First-principles data

Q: What does HSE06 give for Al2BNP2 [Cm]?
A: The lattice constant a is 11.18 Å, the lattice constant b is 3.357 Å, the lattice constant c is 4.860 Å, the density is 2.819 g/cm³, the mean distance to the nearest neighbour is 1.844 Å and the mean distance from P to its nearest neighbour is 2.035 Å.

Task: estimate the LDA result for a neutral O-site vacancy (VO) (site 2 of 2) in tetragonal Cs$_4$O$_5$At [I4] (pure-element reservoirs, 30-atom supercell) (remark: doubtful: it includes the strain energy of another functional's geometry).
Answer: defect formation energy 0.27 eV

Task: estimate the PBEsol result for a neutral Ge-on-Sn antisite defect (GeSn) in trigonal SnGeSi$_6$ [P3m1] (pure-element reservoirs, 32-atom supercell).
Answer: defect formation energy -0.50 eV

Task: estimate the PBEsol result for Sc8Te3Se9 [C2].
Answer: volume 24.5 Å³ per atom